Simulation summary

## BeZn2Se2Te (space group P3m1), +0.75% biaxial strain in the (10-10) plane
HSE06 results
lattice constant c: 19.84 Å
density: 5.093 g/cm³
mean distance to the nearest neighbour: 2.396 Å
shortest distance from Te to its first shell of neighbours: 2.455 Å
longest distance from Te to its first shell of neighbours: 2.652 Å
strain normal to the (10-10) plane: -0.533 %

## AlWN3 (space group Pmc21)
HSE06 results
calculated smallest direct gap: 2.580 eV
median energy of the optical transitions: 6.075 eV

## GeHF3 (space group P63), at 8 GPa
rVV10 results
remark: doubtful: two programs disagree under rVV10
mean electron effective mass: 2.85 electron masses

## BaNbSb2 (space group R-3m)
PBEsol results
density of states within about 0.2 eV of the Fermi level: 0.743 states/eV per atom
mean Fermi velocity: 2.983 10⁵ m/s
shear modulus (Hill average): 28.98 GPa
Young's modulus (Hill average): 75.16 GPa
elastic constant C11: 93.82 GPa
elastic constant C12: 29.73 GPa

## Cu2CaGeTe4 (space group Ama2)
GAM results
density of states within about 0.4 eV of the Fermi level: 0.503 states/eV per atom

## VPO5 (space group P42/mbc), +1% uniaxial strain along [001]
WC results
mean electron effective mass: 2.64 electron masses

## Ti5C3P2 (space group R-3m)
SOGGA results
calculated band gap: 0.0 eV

## Mg3CdZn3O7 (space group R3m), -1.2% biaxial strain in the (0001) plane
PBEsol results
mean electron effective mass: 0.22 electron masses

## CaLa2Zn6 (space group P6/mmm), +1.5% uniaxial strain along [0001], other dimensions held
mBEEF results
calculated band gap: 0.0 eV

## TiTa4Fe5 (space group P4/mmm)
EAM (force field) results
volume: 14 Å³ per atom

## ScInGe (space group Cmcm)
PBEsol results
density of states within about 0.2 eV of the Fermi level: 0.413 states/eV per atom
shear modulus (Hill average): 32.13 GPa
Young's modulus (Hill average): 84.68 GPa
Poisson's ratio (Hill average): 0.318
longitudinal speed of sound in a polycrystal: 4.346 km/s
transverse speed of sound in a polycrystal: 2.246 km/s

## Pt6CuSb (space group P4/mmm), P4/mmm order with 33% unlike pairs
r2SCAN+SOC results
density of states within about 0.4 eV of the Fermi level: 0.714 states/eV per atom
energy relative to the Fm-3m order: -3.748 meV/atom

## Sn2GeTe3 (space group Immm)
MS2 results
remark: doubtful: it includes the strain energy of another functional's geometry
formation energy: -0.2 eV per atom

## ReAu3Cu (space group C2/c), -3% biaxial strain in the (100) plane, other dimensions held
N12 results
density of states within about 0.2 eV of the Fermi level: 0.968 states/eV per atom
largest spin moment on one atom: 0.000 μB

## SnTe3 (space group P4/nmm), on the lattice of PbTe3
PBEsol results
calculated band gap: 0.0 eV

## BeCu2GeTe4 (space group I-4)
LDA results
calculated band gap: 0.0 eV

## CdMoF6 (space group R-3), +1.6% biaxial strain in the (0001) plane
WC results
largest spin moment on one atom: 1.544 μB
energy relative to the unstrained cell: 0.663 meV/atom
mean in-plane stress, positive in tension: 0.482 GPa

## PdAgCuS4 (space group Imma)
PBEsol results
volume: 18 Å³ per atom

## NbSnSe4, free-standing 2D crystal, +1% biaxial strain in its plane
r2SCAN results
mean distance to the nearest neighbour: 2.635 Å
height between the outermost atoms: 3.069 Å
shortest distance from Sn to its first shell of neighbours: 2.734 Å
longest distance from Sn to its first shell of neighbours: 2.788 Å

## Mg2In3MnS8 (space group R-3m)
MS2 results
density of states within about 0.4 eV of the Fermi level: 0.145 states/eV per atom
spin polarisation near the Fermi level: 99.97 %
largest spin moment on one atom: 3.783 μB

## ScSbSe3, free-standing 2D crystal
HSE06 results
calculated smallest direct gap: 1.871 eV

## RuCo2NiAl2 (space group P3m1), at 2.5 GPa
r2SCAN results
volume: 12 Å³ per atom

## AgC2N3 (space group Cmcm)
rVV10 results
remark: without LO-TO splitting
highest zone-center phonon frequency: 2323 cm⁻¹

## FePd2PtNi4 (space group Pmmm)
r2SCAN results
formation energy: -0.1 eV per atom

## ZrNbGaC (space group P-6m2), P-6m2 order with 33% unlike pairs
HSE06 results
density of states within about 0.4 eV of the Fermi level: 0.267 states/eV per atom

## VCo3 (space group P63/mmc), -1% biaxial strain in the (10-10) plane
HSE06 results
calculated band gap: 0.0 eV

## C4H4Cl2 (space group P-1), at 6 GPa
GW (G0W0 from HSE06) results
calculated band gap: 4.3 eV

## Co2NiSn (space group P4/mmm), on the lattice of Co2NiGa
r2SCAN results
remark: without LO-TO splitting
highest zone-center phonon frequency: 332 cm⁻¹

## BaIrO2 (space group Cmcm), +2% biaxial strain in the (010) plane, other dimensions held
HSE06 results
density of states within about 0.2 eV of the Fermi level: 0.368 states/eV per atom
mean in-plane stress, positive in tension: 3.746 GPa

## CuHSe (space group Ama2)
r2SCAN results
hole mass (harmonic mean over directions): 0.267 m_e
median energy of the optical transitions: 4.417 eV

## CsPbSiO3F (space group P-6m2), on the lattice of CsPbCO3F
HSE06 results
calculated smallest direct gap: 4.809 eV

## Re5In (space group Cmmm)
SevenNet-l3i5 (machine-learned potential) results
remark: without LO-TO splitting
highest zone-center phonon frequency: 182 cm⁻¹